GGA-PBEsol run on InAlO3 [R3c] finished: elastic constant C13 = 92.40 GPa, elastic constant C33 = 251.1 GPa, elastic constant C44 = 93.66 GPa
PBE+D3 run on MgCdZn2O4 [R3m] finished: elastic constant C13 = 78.04 GPa, elastic constant C33 = 205.3 GPa, elastic constant C44 = 17.95 GPa, Poisson's ratio (Hill average) = 0.393
GGA-PBE run on AlWCN [P3m1] finished: elastic constant C13 = 120.7 GPa, elastic constant C33 = 419.8 GPa, elastic constant C44 = 41.75 GPa, Poisson's ratio (Hill average) = 0.340, longitudinal speed of sound in a polycrystal = 6.165 km/s, transverse speed of sound in a polycrystal = 3.037 km/s
GGA-PBEsol run on Sc2InAl3N6 [P31m] finished: elastic constant C13 = 118.2 GPa, elastic constant C33 = 273.7 GPa, elastic constant C44 = 58.29 GPa
PBE+D3(BJ) run on InGaSSe [R3m] finished: elastic constant C13 = 11.71 GPa, elastic constant C33 = 36.98 GPa, elastic constant C44 = 11.60 GPa
r²SCAN+rVV10 run on LaBiO2I2 [P4mm] finished: elastic constant C13 = 17.10 GPa, elastic constant C33 = 28.01 GPa, elastic constant C44 = 9.02 GPa, Poisson's ratio (Hill average) = 0.268